DFT results

When Ca5 O6 Sr1 (C2/m, monoclinic) is calculated with PET-OMat-S (machine-learned potential), the lowest optical phonon at the zone centre (negative if imaginary) is 143.4 cm⁻¹, the mean lattice thermal conductivity at 300 K is 6.407 W/(m K) and the mean lattice thermal conductivity at 300 K with a single isotope of each element is 6.453 W/(m K).
We ran PBEsol on Hf1 Pt1 S8 V2 (C2/m, monoclinic) and found that its bulk modulus is 47 GPa.